Simulation summary

- baddeleyite-type HfO$_{2}$, F interstitial complexed with an Al dopant on a Hf site: PBE0 (remark: Al_Hf–F_i can rearrange into a lower defect; F_i can rearrange into a lower defect) binding energy E$_{b}$ for Al$_{\mathrm{Hf}}$′ + F$_{\mathrm{i}}$′ → (Al$_{\mathrm{Hf}}$-F$_{\mathrm{i}}$)′′ (positive = bound) 0.08 eV